Computed values

formula & symmetry & system & theory & remark & result \\
\hline
HfF$_4$(100) with an extra HfF$_4$ formula unit & - & ligand transfer F* + HCl → Cl* + HF, which hands Cl to the added Hf atom (originally bonded to 6 F), surface area of 1.52 nm² per cell & rev-vdW-DF2//r2SCAN+rVV10 & not checked against measurements & adsorption energy E$_{ads}$ prior to reaction, with negative values for exothermic adsorption -0.50 eV; reaction energy from the separated reactants to the separated products 0.28 eV; reaction energy before product desorption, relative to the separated reactants -0.17 eV; energy of the desorbed gaseous product relative to its adsorbed state 0.45 eV \\
amorphous Si3N4 with 4.3 NH2 and 4.3 NH per nm² & - & reaction [C2F3O2]* + HfCp(NMe2)3 → NMe2* + [C2F3O2]Hf(C5H5)(NMe2)2 (HfCp(NMe2)3 = (cyclopentadienyl)tris(dimethylamido)hafnium) at a full inhibitor layer of CF3COOH (bound by CF3COOH + NH2* → C2O2F3* + NH3; 3.4 per nm²), less one molecule per cell,, 1.16 nm² cell, gas at 10 Pa & transition-state theory on HSE06-D3(BJ)//r2SCAN+rVV10 & not checked against measurements; a higher saddle may lie on the way; an unconfirmed saddle; its edge-sharing tetrahedra may be unusually reactive; one patch of a glass that a learned potential made; the slab has a lower form; with estimated vibrations & log10 of the net rate per site in s⁻¹ at 150 °C, ignoring competing reactions -38.0; log10 of the net rate per site in s⁻¹ at 250 °C, ignoring competing reactions -31.9; log10 of the net rate per site in s⁻¹ at 350 °C, ignoring competing reactions -27.8 \\
SiO2 & P3121 & α-quartz structure, in uniaxial strain normal to (10-10), lateral lattice held & r2SCAN meta-GGA & - & lowest phonon frequency at 36% tensile strain (small-supercell wavevectors, translational modes excluded, negative if imaginary) 1.96 THz \\
clean W(110) & - & methoxo(methyl)bis(methylcyclopentadienyl)hafnium adsorbed, A = 1.13 nm² per cell & r2SCAN+rVV10 & crowded by its periodic images; the adsorbed molecule has a nearly broken bond & nearest-neighbor distance from the molecule's Hf to surface W 2.89 angstrom; nearest-neighbor distance from the molecule's O to surface W 2.11 angstrom; nearest-neighbor distance from the molecule's C to surface W 2.30 angstrom; maximum fractional increase in the molecule's Hf-C bond length upon adsorption 54 %; net Bader charge on the adsorbed molecule -0.93 e \\
Si dangling bond with two Si and one O back bonds near the Si(001)/Al$_2$O$_3$ interface & - & 0.6 Å deep in Si, interface 2, bottom Si(001)/Al$_2$O$_3$ interface & HSE06 hybrid DFT & one site in one model; this method missed its lab check & isotropic HFCC (29Si) of the atom with the largest spin population, charge state 0 -415.4 MHz \\
D024 HfPt3 & P63/mmc & r2SCAN structure & HSE06 hybrid DFT & - & mean Fermi velocity v$_F$ 6.62 ×10⁵ m/s \\
hexagonal La2O3 & P-3m1 & interstitial Ni, in the growth that favours it most, with chemical potentials relative to the elements of 0 eV for Ni & r2SCAN with HSE06 band edges & a lower state may be missing; not checked against measurements & defect formation energy of the +3 charge state for E$_F$ at the valence band edge -3.15 eV; defect formation energy of the +2 charge state for E$_F$ at the valence band edge -2.31 eV; defect formation energy of the +1 charge state for E$_F$ at the valence band edge 0.20 eV; defect formation energy of the 0 charge state for E$_F$ at the valence band edge 3.04 eV; defect formation energy of the -1 charge state for E$_F$ at the valence band edge 7.85 eV; defect formation energy of the -2 charge state for E$_F$ at the valence band edge 12.44 eV \\
the gas-phase dissociative electron attachment e⁻ + GeCl(NH2)2 → Ge(NH2)2 + Cl⁻ & - & - & ωB97M-V//ωB97X-D3(BJ) & not checked against measurements & thermodynamic threshold (T = 0 K) -1.61 eV \\
gaseous FeCp(SiH3)(CO)⁺ & - & doublet, rearranged, cation of: carbonyl(cyclopentadienyl)(silyl)iron & r2SCAN-D4//ωB97X-D3(BJ) & a ground state's spin is unsure & ΔE$_{el}$(doublet → quartet) 0.79 eV \\
initially bare Cu(100), after adsorbing 1.0 I per nm² & - & reaction HI(g) → I(surface) + 1/2 H2(g), 1.01 nm² cell & r2SCAN+rVV10 & this method missed its lab check & mean differential reaction energy over the range from zero to this coverage -2.21 eV \\
dissociation of adsorbed CH$_3$CH(CH$_3$)NCHCHN into adsorbed CH$_3$CH(CH$_3$)NCHCH and N on the Ni/Si-terminated NiSi(111) surface & - & - & RPBE//rev-vdW-DF2 & - & E$_a$ from the adsorbed reactant 1.11 eV \\
wurtzite GaN & P63mc & In on Ga's site next to a vacancy of Ga, in the lowest form on its migration path & DFT (PBEsol) & a rival form or path lies close; not checked against measurements & lowest principal value of the elastic dipole tensor for q = -3, E$_F$ = E$_{VBM}$ (positive = expansive) 10.4 eV; middle eigenvalue of the elastic dipole tensor, charge state -3, E$_F$ at the valence band maximum (positive for lattice expansion) 10.8 eV; maximum principal elastic dipole, charge -3, E$_F$ − E$_{VBM}$ = 0 (positive for expansion) 17.6 eV \\
layered hexagonal Al$_{0.75}$Sc$_{0.25}$N doped with 12.5 cat% Y, held flat & - & relaxed lattice parameters and positions (zero stress), one Al$_{30}$Sc$_{12}$Y$_6$N$_{48}$ SQS, no configurational averaging & r2SCAN meta-GGA & not checked against measurements & a-axis length 3.489 angstrom; lattice constant c 4.387 angstrom \\
zinc and zirconium co-doped zinc blende GaN, 25 at.% Zn and 25 at.% Zr on the cation sublattice & - & relaxed lattice parameters and positions (zero stress), one Ga$_{24}$Zn$_{12}$Zr$_{12}$N$_{48}$ SQS, no configurational averaging & DFT (PBEsol) & not checked against measurements & a-axis length 4.633 angstrom \\
the reaction TiI4* + SiI3* → TiI3* + SiI4* on Si-terminated TiSi(210) (axes b < c < a) & - & - & r2SCAN+rVV10//rev-vdW-DF2 & the same calculation in rev-vdW-DF2 missed its lab check; an adsorbate has partly split; close to its periodic image, so may depend on the cell's size; a lower path, on which other bonds change too, may exist; a much lower path may exist & activation energy E$_a$ (reference: reactants adsorbed separately) 2.35 eV \\
one Al atom on free-standing monolayer h-BN with a single B vacancy, at 6% biaxial tension & - & adsorbed state, relaxed & r2SCAN+rVV10 & this method missed its lab check & distance of the atom from the monolayer mid-plane 0.00 angstrom \\
solid Sn(S2CNEt2)2(Me)2 & - & molecular crystal, space group C2/c, 6 formula units per primitive cell & PBE0-D4//rev-vdW-DF2 & the same calculation in rev-vdW-DF2 missed its lab check on differences between like compounds; melting and decomposition are ignored; this method overstates metal-organics' vapor pressures, on average over tenfold & base-10 logarithm of the vapor pressure in Pa at 25 °C -4.4; base-10 logarithm of the vapor pressure in Pa at 150 °C 2.2; base-10 logarithm of the vapor pressure in Pa at 200 °C 3.9; base-10 logarithm of the vapor pressure in Pa at 250 °C 5.2; equilibrium sublimation temperature at p = 1 Torr 421 K \\
an extra Na atom in hydrogenated amorphous carbon (a-C:H) with 36% H & - & charge +1, Fermi level at mid-gap, mean over cells' lowest sites & DD-PBE0 on r2SCAN geometries & not checked against measurements; the glass is a bond-switching model & solution energy relative to a free Na atom -0.78 eV \\
clean Mo(110) & - & reaction Mo(PhEt)2 → C16H19Mo* + H* (by C-H scission; Mo(PhEt)2 = bis(ethylbenzene)molybdenum) at a full inhibitor layer of 3-hexyne (bound by hexyne → C6H9* + ½ H2; 3.3 per nm²), A = 1.54 nm² per cell & r2SCAN+rVV10 & - & reacting C-H distance at the transition state 1.46 angstrom; reacting H-Mo distance at the transition state 2.29 angstrom; reacting C-Mo distance at the transition state 2.44 angstrom \\
gaseous W(CO)(N2) & - & name: carbonyl(dinitrogen)tungsten & ωB97M-V//ωB97X-D3(BJ) & not checked against measurements; a ground state's spin is unsure & vertical ionization potential 6.54 eV; IE_ad 6.35 eV \\
TaRuTe$_4$ & #31 & relaxed using the r2SCAN functional, a the shortest axis and c the longest & HSE06 hybrid DFT & without dispersion, so weakly bound layers or chains may lie too far apart & mean Fermi velocity v$_F$ 3.87 ×10⁵ m/s \\
H-covered Si(001)-2×1 & - & band of the bend of SiH bonded to three Si (2 modes per cell) at the reacting site before the step BH3(g) + H* → BH2* + H2(g) (at a surface Ge atom next to Si), 2.4 nm² cell & r2SCAN+rVV10 & not checked against measurements; this method's intensities are noisy on Si and Ge, and weak ones by twofold or more & surface-normal component of the infrared intensity per cell 0.2 km/mol \\
amorphous SiCN:H dielectric whose H atomic fraction is 21% (represented by Si$_{46}$N$_{32}$C$_{26}$H$_{28}$) & - & one HF molecule, at the transition state in the bottleneck of one simulation cell, centered 1.75 Å from the nearest atom of the unperturbed glass, shortest contact F···H 1.82 Å & r2SCAN+rVV10 & the glass is a bond-switching model; for the intact gas, which may also react with the glass; the gas reacts beyond the saddle; one of the path's saddles is unconfirmed, so the barrier may be too low & net Bader charge on the molecule -0.09 e; separation of the bonded atoms in the molecule 0.947 angstrom; largest single-atom displacement of the glass network 0.28 angstrom; glass strain energy 0.19 eV \\
InGaZnO$_4$ (IGZO) & #10 & substitutional Hg on the Ga site, ordered cation distribution, stable (not metastable) configuration for each charge state & DD-r2SCAN & the supercell may bias an open shell's anisotropy; not checked against measurements & minimum principal component of the elastic dipole tensor for q = 0 (positive = expansive) 11.3 eV; median of the three elastic dipole tensor eigenvalues for the defect with charge 0 (positive when the crystal tends to expand) 14.0 eV; maximum eigenvalue of the elastic dipole tensor P$_{ij}$ for q = 0 (positive = expansive) 15.2 eV \\